DFT results

| formula | space group | functional | bulk modulus [GPa] |
|---|---|---|---|
| strontium calcium oxide Sr5CaO6 | C2/m, No. 12 | r2SCAN | 96 |